[GGA-PBE] TeMoO6, sheet, +1.5% biaxial strain in its plane (remark: doubtful): work function Φ = 8.5 eV
[GGA-PBEsol] InAsSTe₂, 2D slab (remark: doubtful): work function Φ = 5.0 eV
[GGA-PBE] AgGaSeTe, 2D slab, cell parameters taken from InGaSeTe (remark: doubtful): work function Φ = 4.8 eV
[GGA-PBEsol] ordered Hf₀.₅Ti₀.₅SeTe, 2D slab, uniaxially strained in-plane by +1.2%, normal to a shortest lattice vector: work function Φ = 5.0 eV
[GGA-PBE] MoVSe₄, 2D slab: work function Φ = 5.4 eV
[GGA-PBEsol] TaMoTe₄, 2D slab, under an in-plane biaxial strain of +3%: work function Φ = 5.1 eV
[HSE06+D3(BJ)] ordered Sn₀.₅Ge₀.₅Te₂, 2D slab (remark: doubtful: this k-mesh is coarse for a metal): work function Φ = 5.2 eV
[r²SCAN] SnTiSSe₃, 2D slab (remark: doubtful): work function Φ = 6.1 eV
[PW91] PdTaNbS₆, 2D slab: work function Φ = 5.5 eV
[r²SCAN] NbCoTe₂, 2D slab, under an in-plane biaxial strain of +2%: work function Φ = 4.7 eV
[GGA-PBEsol] VTaAs2Br2, sheet, -0.5% biaxial strain in its plane (remark: doubtful): work function Φ = 3.9 eV
[WC] VSnSe4, sheet, -2% uniaxial strain in its plane, at right angles to a shortest lattice vector: work function Φ = 5.6 eV
[HSEsol] ordered SnS₁.₅Se₀.₅, 2D slab, cell parameters taken from Mo₂S₃Se (remark: doubtful: this k-mesh is coarse for a metal): work function Φ = 5.4 eV
[GGA-PBEsol] NbSSe, 2D slab (remark: doubtful): work function Φ = 5.9 eV
[vdW-DF-C09] WVSe₄, 2D slab: work function Φ = 5.6 eV
[DFT-LDA] NiO, 2D slab: work function Φ = 5.2 eV
[GGA-PBE] NiOCl, 2D slab, cell parameters taken from CrOCl (remark: doubtful): work function Φ = 6.2 eV
[HSEsol] WSeO₆, 2D slab (remark: doubtful: this k-mesh is coarse for a metal): work function Φ = 10.0 eV
[GGA-PBEsol] NbWSe₄, 2D slab: work function Φ = 5.4 eV
[r²SCAN] ZrSnSe₂Te₂, 2D slab, under an in-plane biaxial strain of +3% (remark: doubtful): work function Φ = 5.8 eV
[r²SCAN] WReTe₄, 2D slab: work function Φ = 4.5 eV
[r2SCAN+D4] Si, sheet (remark: doubtful): work function Φ = 4.7 eV
[WC] FePS₃, 2D slab: work function Φ = 4.9 eV
[GGA-PBE] PbCrTe₃, 2D slab: work function Φ = 4.8 eV
[DFT-LDA] Ta2Nb2SSe7, sheet (remark: doubtful): work function Φ = 5.1 eV
[r²SCAN] Mn2SbPSe6, sheet (remark: doubtful): work function Φ = 5.3 eV
[r²SCAN] ReSTe, sheet (remark: doubtful): work function Φ = 3.8 eV
[GGA-PBEsol] TiZrNTe2, sheet, -0.75% biaxial strain in its plane (remark: doubtful): work function Φ = 4.4 eV
[DFT-LDA] ordered Hf₀.₅Zr₀.₅SeTe, 2D slab: work function Φ = 5.1 eV
[HSE] GeZrBi₂Br₂, 2D slab, cell parameters taken from HfZrBi₂Br₂ (remark: doubtful: this k-mesh is coarse for a metal): work function Φ = 4.4 eV
[GGA-PBE] TiSe₂, 2D slab: work function Φ = 5.3 eV
[GGA-PBEsol] VAsBr, 2D slab, cell parameters taken from TaAsBr (remark: doubtful): work function Φ = 4.2 eV